* Pb2SnSSe2(11-20) surface in P-3m1, 4.2 Å thin film: HISS calculated min. direct gap 2.195 eV
* Nb2VSi2(101) surface in P4/mbm, 12.4 Å thin film: PET-OMat-S (machine-learned potential) specific surface energy 2.34 J m⁻²
* Nb6FeSn in Pm-3, point defect Al_Fe, 1 out of 4: PET-OMat-S (machine-learned potential) ΔE_sub -1.24 eV
* Mg6CoSn2 in P-62m, point defect Al_Mg (13-fold site), 1 out of 18: PBEsol N(E) within ~0.4 eV of E_F 0.475 states/eV per atom
* RhNiP(100) surface in P4/nmm, 6.9 Å thin film: LDA work function φ 5.18 eV
* SnPo(110) surface in F-43m, 12.7 Å thin film: HSE06 (remark: doubtful: it includes the strain energy of another functional's geometry) specific surface energy 0.00 J m⁻²
* CaRhP(110) surface in I4_1md, 10.2 Å thin film: LDA work function φ 3.66 eV
* ZrTi4Mn in C2/m, Ta substituting for Zr, 16.7% Ta: r2SCAN unit-cell edge length a 9.594 Å, unit cell dimension b 4.477 Å, cell parameter along the c axis 5.525 Å, mean distance between the dopant and its 14 nearest neighbours 2.950 Å, relative change in volume per atom -1.004 %
* CaRhZn2 in Cmcm: HSEsol+SOC N(E) within ~0.4 eV of E_F 0.349 states/eV per atom
* Cd2SiF8 in C2/m: PET-MAD-S 1.6+D3(BJ) (machine-learned potential) V/N 12.4 Å3/atom
* Sr3Sn12P2Se13 in P1, two solute atoms near each other: PBEsol (remark: doubtful: the reference from which the result counts may be unsound) binding energy E_b of the defect pair (negative for attraction) -0.170 eV
* BeCdSe2 in I-42d, (110) surface, 8.0 Å film: SCAN calculated VBM–CBM gap 2.63 eV
* PdNiCuIn2(11-20) surface in P3m1, 6.4 Å thin film: r2SCAN work function φ 4.47 eV
* TiMnIrZn(110) surface in F-43m, 6.3 Å thin film: mBEEF (remark: doubtful) N(E) within ~0.2 eV of E_F 0.650 states/eV per atom, near-E_F spin polarization -22.75 %, highest spin moment of any atom 4.081 Bohr magnetons
* Au2InGa2 in P6_3/mmc, point defect V_In×, 30-atom simulation cell: PBEsol N(E) within ~0.4 eV of E_F 0.378 states/eV per atom
* Hf2CN in P4/nmm, (100) surface, 8.0 Å film: HSE06 calculated VBM–CBM gap 0.00 eV
* BaSrScBiO6 in R3: PBEsol (remark: doubtful: the cell and its end members may not have kept one structure) mixing energy relative to Ba2ScBiO6 and Sr2ScBiO6 in the R-3 structure 8.054 meV per atom
* SrCa4Mg(110) surface in P4/mmm, 8.5 Å thin film: HSE12s (remark: doubtful: it includes the strain energy of another functional's geometry) specific surface energy 0.46 J m⁻²
* Ba4CaZn in P4/mmm: LDA V/N 40.2 Å3/atom
* SrNiSi3(100) surface in I4mm, 10.4 Å thin film: LDA N(E) within ~0.2 eV of E_F 0.433 states/eV per atom
* ScHfGa6 in P4/mmm, point defect Sc_Ga× (next to 8 Ga and 4 Hf), 32-atom simulation cell: HSE06 N(E) within ~0.4 eV of E_F 0.316 states/eV per atom
* MgCu2O4 in I4_1/amd: HISS calculated largest gap near E_F 3.226 eV, calculated HOMO-LUMO gap 3.226 eV
* Ba2Au2SnAs(11-20) surface in P-6m2, 9.2 Å thin film: PBEsol work function φ 3.45 eV
* MgScCo4B4 in P4/mmm, neutral Mg vacancy, 40-atom cell, from the pure elements: PET-OMat-S (machine-learned potential) E_f 2.59 eV